DFT results

Compound, Space group, System, Functional, Cubic forces at classical thermal displacements percent of harmonic, Four phonon percent of heat carrying phonons scattering, Tunnelling percent of conductivity
SrNb₂O₆, "P2₁/c, #14", T = 300 K, r²SCAN, 14, 4, 15
BaCo₃O₆, "C2/m, #12", T = 600 K, r2SCAN+U, 19, 8, 6